{"compound": "alpha-aluminium oxide", "space_group": "R-3c, No. 167", "system": "carbon substitutional on oxygen paired with a silicon substitutional on aluminum, charge 0, spin 1/2, about C1 symmetry, nucleus: Al with 5 O at 1.87 to 2.05 Å and 1 C at 2.04 Å, 2.04 Å from the atom with the most spin", "method": "r²SCAN on HSE06 geometries", "remark": "the isotropic part lacks core polarization", "isotropic component of the aluminum-27 hyperfine interaction [MHz]": 61.5, "²⁷Al anisotropic hyperfine constant b (A∥ = a + 2b) [MHz]": 7.02}
{"compound": "non-crystalline In-Ga oxide of metal composition In:Ga = 1:5", "system": "O atom (neighbours Ga at 1.87 Å (which has 4 O), Ga at 1.93 Å (4 O), Ga at 1.95 Å (5 O); 2.26 Å from the defect) at an O vacancy (charge 0; the missing O was bonded to 1 In and 2 Ga; nearest metals Ga at 1.6 Å, Ga at 2.1 Å, In at 2.2 Å, Ga at 3.0 Å and Ga at 3.3 Å), broadened by 1 eV, energy scale aligned to the experimental peak of ZnO", "method": "LAK with a full core hole on r²SCAN geometries", "remark": "not checked against measurements; a learned potential made the glass", "peak absorption cross section at the oxygen K edge (1st peak out of 3) [Mb]": 1.16, "O K-edge XAS intensity at the top of peak 2 of 3 (as a cross section) [Mb]": 0.74, "O K-edge absorption cross section at the 3rd of 3 peaks [Mb]": 0.45}
{"compound": "MFM capacitor at 0 V (ferroelectric: tetragonal P4mm PbTiO3 (001), both electrodes: Cr (001))", "system": "16 cation planes thick, ending in TiO2 below and PbO above, bcc Cr strained to fit the film, abrupt single-domain model", "method": "PBEsol on r²SCAN+rVV10 geometries", "remark": "not checked against measurements; carriers spilled into the film in r2SCAN+rVV10, so barriers and fields reflect a pinned band edge, not the interface; sensitive to the k-mesh; such voltages were far off in lab checks, mostly with the wrong sign", "internal bias voltage at zero displacement field (top minus bottom electron barrier height) [V]": -0.15}
{"compound": "the reaction Ni(CH2CHCH2)(Cp)* → Ni(CH2CHCH2)* + (Cp)* on Al-terminated Ni2Al3(10-11)", "method": "rev-vdW-DF2", "remark": "this method puts whole depositions too far uphill", "Δ_rE for separately adsorbed species [eV]": -2.86}
{"compound": "reaction AlH3(N(CH3)3)* → AlH3* + N(CH3)3* on Al-terminated Al3Ta(110) precovered with 7.2 Cl per nm²", "system": "lateral cell area: 1.4 nm²", "method": "r²SCAN+rVV10//rev-vdW-DF2", "remark": "the same calculation in rev-vdW-DF2 missed its lab check on clean surfaces' barriers; the surface itself rearranges; an adsorbed state may be short-lived; the layer has a lower arrangement that the search missed; may include a further rebuilding of the surface; further bonds break past the saddle", "activation energy (E_a) relative to the adsorbed reactant state [eV]": 1.46}
{"compound": "zircon-type hafnium orthosilicate", "system": "germanium substitutional on hafnium, charge +1, spin 1/2, about C1 symmetry, nucleus: O with 1 Si at 1.61 Å and 2 Hf at 2.11 to 2.24 Å, 2.61 Å from the atom with the most spin", "method": "PBEsol on HSE06 geometries", "Fermi contact hyperfine coupling a_iso of ¹⁷O [MHz]": -1.68, "electron–nuclear dipolar coupling constant T for ¹⁷O (A∥ = A_iso + 2T) [MHz]": -11.2, "electric quadrupole interaction constant eQV_zz/h of O-17 [MHz]": -1.66, "site spin magnetisation (Voronoi-cell integration) [electrons]": 0.069}
{"compound": "amorphous 1:1:2 indium-gallium-zinc oxide", "system": "O atom (bonded to 4 Zn; 2.91 Å from the defect) at an O vacancy holding two H (charge +2; as one H on metal and a hydroxyl; the missing O was bonded to 1 In, 1 Ga and 2 Zn; nearest metals Zn at 2.0 Å, Zn at 2.0 Å, In at 2.2 Å, Ga at 2.4 Å and Zn at 3.4 Å)", "method": "r²SCAN", "remark": "such values missed their lab check; a learned potential made the glass", "oxygen-17 quadrupolar coupling C_Q [MHz]": 2.88, "EFG asymmetry parameter η": 0.60}
{"compound": "AlH(CH3)2 coadsorbed with a pre-existing acetylacetonate adlayer (2.5 acac per nm²) on an Al/Sc-terminated Al3Sc(111) slab", "system": "2.03 nm² cell, acac: acetylacetonate", "method": "rev-vdW-DF2", "ΔWF on adsorption [eV]": 0.01, "ω_max of the adsorbate (harmonic) [cm-1]": 3020}
{"compound": "zinc-blende ZnS", "space_group": "F-43m, No. 216", "system": "sulfur vacancy paired with a zinc vacancy, charge-state-specific ground-state geometry", "method": "HSE06", "remark": "not checked against measurements", "lowest principal value of the defect elastic dipole, q = -2, Fermi energy at the valence-band maximum (expansion positive) [eV]": -15.6, "intermediate principal value of the elastic dipole tensor (positive = expansive) for charge state -2, Fermi level at the VBM [eV]": -15.6, "maximum principal elastic dipole, charge -2, E_F − E_VBM = 0 (positive for expansion) [eV]": -8.7}
{"compound": "antipolar orthorhombic (Pbca) HfO2 with Gd on 12.5% of the cation sites, Si on 6.25% of the cation sites and compensating vacancies on 3.12% of the O sites", "system": "stress-free, one quasi-random Hf26Gd4Si2O62 cell", "method": "PBEsol", "remark": "not checked against measurements; 4f levels left out", "computed electronic band gap (counting any defect levels) [eV]": 3.9}
{"compound": "gaseous Ir(C5Me5)(CO)2", "system": "name: dicarbonyl(pentamethylcyclopentadienyl)iridium", "method": "G0W0@ωB97X-D3(BJ)//ωB97X-D3(BJ)", "remark": "not checked against measurements", "electron binding energy of occupied level 25, numbered downward from the highest with degenerate levels taken together [eV]": 20.5, "electron binding energy of occupied level 26, numbered downward from the highest with degenerate levels taken together [eV]": 23.1, "electron binding energy of occupied level 27, numbered downward from the highest with degenerate levels taken together [eV]": 23.3, "electron binding energy of occupied level 28, numbered downward from the highest with degenerate levels taken together [eV]": 24.7, "electron binding energy of occupied level 29, numbered downward from the highest with degenerate levels taken together [eV]": 27.5, "electron binding energy of occupied level 30, numbered downward from the highest with degenerate levels taken together [eV]": 33.6}
{"compound": "freestanding anatase (I41/amd) TiO2 (110) slab with 12 cation layers", "system": "with 3 adsorbed H2O per face in a 25 Å² surface unit cell", "method": "one-shot HSE06 on r²SCAN+rVV10 orbitals and geometries", "remark": "not checked against measurements; some molecules are loosely bound and turn easily; sensitive to the arrangement of H; the k-mesh can miss a band edge", "surface ionization potential on the side where the vacuum level lies higher [eV]": 6.88, "lower of the two faces' vacuum levels minus the valence band edge energy [eV]": 6.83}
{"compound": "Si0.5Ge0.5(100)-(2×1) with one H on each dimer atom, then O added at 3.3 per nm²", "system": "recoil ejection of SiH from the surface, kick along the outward surface normal applied to SiH as a unit, 1 Si-Ge and 2 Si-O surface bonds, Si 1.36 Å beneath the topmost atom, 1.22 nm² supercell, T = 0 K", "method": "PBEsol on r²SCAN geometries", "remark": "not checked against measurements", "neutral SiH removal energy at frozen geometry [eV]": 10.57}
{"compound": "amorphous GeS2", "system": "one Cl2 molecule, at one cell's bottleneck, centred 2.57 Å from the nearest atom of the undisturbed glass, closest contact Cl to S 2.83 Å, at the transition state", "method": "r²SCAN+rVV10", "remark": "a learned potential made the glass; for the intact gas, which may also react with the glass", "atoms-in-molecules (AIM) net molecular charge [e]": -0.12, "separation of the bonded atoms in the molecule [angstrom]": 2.005, "maximum displacement d_max of any glass atom [angstrom]": 1.41, "energy cost of deforming the glass [eV]": 0.65}
{"compound": "bare Si(100)-p(2×2) surface with asymmetric dimers", "system": "one impact of a neutral 50 eV Kr atom, incidence along the surface normal, impact parameter 1.79 Å with respect to first-layer Si and 0.84 Å with respect to Si at 1.4 Å depth, surface temperature 0 K, depth counted downward from the top host atom", "method": "r²SCAN molecular dynamics", "remark": "one trajectory, not a mean", "shortest projectile–atom distance in the 1.2 fs snapshot [angstrom]": 3.86, "shortest projectile–atom distance in the 7.3 fs snapshot [angstrom]": 3.30, "shortest projectile–atom distance in the 13.3 fs snapshot [angstrom]": 2.78, "shortest projectile–atom distance in the 19.5 fs snapshot [angstrom]": 2.36, "shortest projectile–atom distance in the 25.7 fs snapshot [angstrom]": 2.10, "shortest projectile–atom distance in the 32.3 fs snapshot [angstrom]": 1.93}
{"compound": "V_Si near the interface of HfO2/SiO2 on Si(110)", "system": "interface 1: upper (110) face of Si next to SiO2, distance into Si: 6.5 Å, site coordination: 4 Si", "method": "r²SCAN", "remark": "one site in one model; shallow levels aren't counted; a nearby site is lower; a lower state of another sort isn't counted; a broken-symmetry spin state", "energetically favored charge state with E_F at the VBM of silicon [e]": 1, "equilibrium defect charge for the Fermi level at E_C of Si [e]": -2}
{"compound": "beta-Ga2O3", "space_group": "C2/m", "system": "K on Ga's site, charge +1, spin 3/2, on the Ga site with 4 O at a mean 1.84 Å, about C1 symmetry, nucleus: K with 6 O at 2.22 to 3.22 Å, part of the defect, 2.22 Å from the atom with the most spin", "method": "DD-PBE0 on HSE06 geometries", "remark": "a lower, rearranged state exists; the sign means little, as η is near 1", "quadrupole coupling constant C_Q of ³⁹K [MHz]": -4.48}
{"compound": "O dangling bond (backed by one Si) near the interface of amorphous SiO2 on monolayer MoS2", "system": "within non-crystalline SiO2, 0.7 Å from interface no. 2", "method": "TASK", "remark": "one site in one model; includes a wider rearrangement of the stack; the defect moves or rebonds away from this site; the same calculation in HSE06 missed its lab check", "thermodynamic charge transition level ε(+1/-1) relative to the valence band maximum of monolayer MoS2 [eV]": 0.30}
{"compound": "H_i in the interfacial region of Si3N4 on Si(111)", "system": "1.3 Å deep in the amorphous Si3N4 measured from interface #2, number of N bonds 1 for charge +1 e and 1 for charge -1 e", "method": "r²SCAN", "remark": "one site in one model; its rebonding leaves an atom further out short of a bond; the H stays a proton, with its electrons on the stack's own atoms; not converged with the cell's size; the same calculation in HSE06 missed its lab check", "effective correlation energy U (negative for negative-U behavior), charge state 0 [eV]": 0.13}
{"compound": "polar o-ZrO2 co-doped on the cation sublattice with Sr (6.25%) and Nb (12.5%)", "system": "zero external stress, single Zr26Nb4Sr2O64 SQS cell, concerted ferroelectric switching via tetragonal geometry", "method": "PBEsol", "remark": "not checked against measurements; the tetragonal structure is distorted", "polarisation switching barrier [meV per formula unit]": 27.9, "energy of the polarization-reversed state with respect to the starting state, for a fixed dopant arrangement [meV per formula unit]": -15.0, "P_s along c (ΔP/2) [μC/cm2]": 50.9}
{"compound": "a-InGaZnO4 terminated by OH at an areal density of 6.9 nm⁻²", "system": "band of the Si-Cl stretch of Cl bonded to Si (mixed with the skeletal bend at Si bonded to Cl, two O and Si; the lower in wavenumber of 2 such; one mode per cell) at the reacting site after the step O-H* + O-Si(SiCl3)Cl2* → (O)2Si(SiCl3)Cl* + HCl (earlier: Si2Cl6 binds at O-H and loses Cl as HCl; SiCl3 = trichlorosilyl), A_cell = 1.2 nm²", "method": "rev-vdW-DF2", "remark": "not checked against measurements; one small patch, and a learned potential made the glass; the product may have lower forms", "absolute IR intensity A per cell (E-field perpendicular to the surface) [km/mol]": 0.2}
{"compound": "the gas-phase oxidative addition MoBr4 + CH4 → MoH(CH3)Br4", "method": "r²SCAN-D4//ωB97X-D3(BJ)", "remark": "the same calculation in ωB97M-V missed its lab check on transition metals' reaction enthalpies", "heat of reaction ΔH at 298 K [kJ mol⁻¹]": 189.1}
{"compound": "reaction [Hg(C3H4N2)(H2O)5]²⁺ ⇌ [Hg(C3H4N2)(OH)(H2O)2]⁺ + 2 H2O + H⁺ in aqueous solution", "system": "ligand, in any protonation state: pyrazole", "method": "PBE0-D3(BJ)/SMD//B3LYP-D4 with 12 explicit outer waters", "remark": "the same calculation in ωB97M-V/SMD missed its lab check; the method's mean absolute error on like measurements is 2.2 log units; a structure keeps a stray imaginary mode", "ionisation constant pKa at 25 °C": 1.1}
{"compound": "amorphous 1:2:1 indium-gallium-zinc oxide", "system": "O atom (bonded to 2 Ga and 1 Zn at 1.83 to 1.90 Å), defect-free, melt-quenched sample 7", "method": "HSE06 on r²SCAN geometries", "remark": "such values missed their lab check; a learned potential made the glass", "oxygen-17 quadrupolar coupling C_Q [MHz]": 5.98}